Computed values

At the rev-vdW-DF2 level, the reaction Ir(cyclo[CCH2CH2CHCHCH2CH2CH])* → Ir* + cyclo[CCH2CH2CHCHCH2CH2CH]* on Ir(111) precovered with 3.9 N per nm² (surface cell area 1.03 nm²) (remark: a lower path may have been missed; DFT didn't follow the whole path; the saddle is mainly another motion than the bond's breaking) shows a Ir-C distance in the transition state (breaking bond) of 3.22 Å, a magnitude of the transition state's imaginary frequency (rigid slab) of 89 cm-1, a net Bader charge on the adsorbate in the transition state of 0.02 e and a zero-point correction to the forward barrier of -0.06 eV.